Computed values

* Hf2InAl (P4/mmm): DFT (r2SCAN) lattice parameter a 3.031 Å, length of lattice vector c 8.681 Å, calculated density 10.38 g/cm³, mean distance to the closest neighbouring atom 2.956 Å, average distance from Hf to its 12 nearest neighbors 3.045 Å
* hexagonal pentaniobium trisilicide, rhenium atom occupying a silicon lattice site (Re_Si), 1/12 substitution: DFT (r2SCAN) lattice parameter a 7.561 Å, length of lattice vector c 5.260 Å, average nearest-neighbor distance at the 11-coordinate dopant site 2.773 Å, lattice volume change on a per-atom basis 0.826 %
* hexagonal Ru4Rh3Ni (P-6m2, no. 187): DFT (r2SCAN) lattice parameter a 2.696 Å, length of lattice vector c 16.88 Å, calculated density 12.06 g/cm³, mean distance to the closest neighbouring atom 2.594 Å, min. internuclear distance 2.565 Å
* monoclinic Cd2SeTe (Cm, no. 8), bismuth atom occupying a selenium lattice site (Bi_Se) (site 4 of 4), 1/8 substitution: DFT (r2SCAN) lattice parameter a 30.52 Å, lattice parameter b 4.539 Å, length of lattice vector c 7.814 Å, average nearest-neighbor distance at the 4-coordinate dopant site 2.864 Å, lattice volume change on a per-atom basis 1.732 %